Calculated properties

methyl-terminated amorphous SiO2 with residual OH (2.8 Si-CH3 and 1.4 OH per nm²), a model of SiOCH, reaction OctSH → C8H17S* + H* (by S-H scission, opening one of the surface's Si-O bonds; OctSH = 1-octanethiol), 2.90 nm² cell by optB88-vdW//r2SCAN+rVV10 (remark: r2SCAN+rVV10 missed its lab check on barriers; one patch of a glass that a learned potential made; the slab may have a lower form) => energy barrier with respect to the adsorbed state 1.49 eV, apparent activation energy relative to the separated reactants 0.35 eV
Si(111) whose top-layer Si atoms each carry one H, etch step H(g) → H (on its neighbour Si), with none of the surface's bonds parted (the first reaction of H• near the Si-Si back bond of (*Si)3SiH), 1.15 nm² cell by r2SCAN+rVV10 (remark: this method missed its lab check on barriers; another bond may react more easily; no saddle was found; semilocal DFT tends to lower or remove radicals' barriers) => activation barrier from the start of the path 0.00 eV
Si0.5Ge0.5(100)-(2×1), with one Cl on each dimer atom, etch step (*Ge)(*Si)GeCl2 + Cl2(g) → (*Si)GeCl3 + *GeCl (Cl2 breaking the Ge-Ge back bond; once the site has reacted with 1 Cl2), at the Ge that starts bonded to Cl at 2.18, Cl at 2.27, Si at 2.44 and Ge at 2.52 Å, whose 2.52 Å bond breaks, 1.22 nm² cell by HSE06-D3(BJ)//r2SCAN+rVV10 (remark: r2SCAN+rVV10 missed its lab check on barriers; a lower path may exist; includes the strain of a crowded layer; one random arrangement of the alloy) => reaction barrier measured from the adsorbed initial state 0.57 eV, E_TS (relative to separated reactants) 0.49 eV, reverse barrier 2.25 eV, overall forward barrier (maximum energy rise between any two states in reaction order) 0.57 eV
amorphous Si3N4 with 4.3 NH2 and 4.3 NH per nm², carrying the product of Mo(cht)(CO)3 → Mo(cht)(CO)2* + CO, reaction Mo(cht)(CO)2* + H2 → Mo(cht)(CO)2(H2) (which leaves the surface), 1.16 nm² cell by rev-vdW-DF2//r2SCAN+rVV10 (remark: not checked against measurements; a lower path may exist; its edge-sharing tetrahedra may be unusually reactive; one patch of a glass that a learned potential made; the slab has a lower form) => energy barrier with respect to the adsorbed state 1.05 eV, apparent activation energy relative to the separated reactants 0.97 eV
amorphous Al2O3 with 7.2 OH per nm², reaction O-H* + AsH3 → O-AsH2* + H2, 1.11 nm² cell by HSE06-D3(BJ)//r2SCAN+rVV10 (remark: r2SCAN+rVV10 missed its lab check on barriers; a lower path may exist; one patch of a glass that a learned potential made; the slab has a lower form) => energy barrier with respect to the adsorbed state 2.08 eV, apparent activation energy relative to the separated reactants 1.60 eV